DFT results

At the PET-MAD-S 1.6 (machine-learned potential) level, the (101) surface of Zn2GeS4 in I-42m, tetragonal (4.7 Å film) shows a surface energy of 0.36 J/m2.
At the PET-MAD-S 1.6 (machine-learned potential) level, the (010) surface of InGa2P2As in Imm2, orthorhombic (6.0 Å film) shows a surface energy of 0.79 J/m2.
At the r2SCAN+rVV10 level, a 2D sheet of SnBiSbS4 in R3m, rhombohedral (2 layers) shows a calculated band gap of 0.72 eV.
At the vdW-DF-cx level, Sb substituting for Zr in Ruddlesden-Popper Ba2ZrO4 in I4/mmm (1 in 5) shows a net spin moment of the cell of 1 μB and a largest spin moment on one atom of 0.245 μB.